{"formula": "SrMgSi2P4", "sg": "I-4", "xc": "r²SCAN", "max. EO coefficient r_ij [pm/V]": 1.27, "(n³r)_max [pm/V]": 34.3, "highest n³r normalized by the relative permittivity in the field direction [pm/V]": 2.29}
{"formula": "AgAlSeS", "sg": "Cc", "xc": "r²SCAN", "effective e_33 along the optimum direction [C m⁻²]": 0.30, "largest longitudinal piezoelectric charge coefficient [pC/N]": 6.3, "max. shear d coefficient [pC/N]": 14.3, "hydrostatic d coefficient magnitude [pC/N]": 0.6, "largest longitudinal piezoelectric voltage constant [mV m/N]": 83.0, "highest thickness coupling coefficient k_t² [%]": 1.2}